Computed values

Calculations on Tc$_\text{i}$ in c-silicon (charge -1, spin 1, about Td symmetry, nucleus: Si with 4 Si at 2.31 to 2.38 Å and 1 Tc at 2.46 Å, 2.46 Å from the atom with the most spin, mean of 4 alike) with DD-PBE0 on HSE06 geometries (remark: sensitive to the k-mesh; the isotropic part lacks core polarization) yield an isotropic ²⁹Si hyperfine parameter A$_{iso}$ of -4.32 MHz and a ²⁹Si dipolar hyperfine coupling T (A∥ = a$_{iso}$ + 2T) of 4.17 MHz.
Calculations on Fe$_\text{i}$ in 4H-silicon carbide (4H polytype, charge -1, spin 1/2, about C1 symmetry, nucleus: Si with 4 C at 1.88 to 2.03 Å and 1 Fe at 2.19 Å, 2.19 Å from the atom with the most spin) with PBEsol on HSE06 geometries (remark: the isotropic part lacks core polarization) yield an isotropic ²⁹Si hyperfine parameter A$_{iso}$ of 7.14 MHz and a ²⁹Si dipolar hyperfine coupling T (A∥ = a$_{iso}$ + 2T) of -3.80 MHz.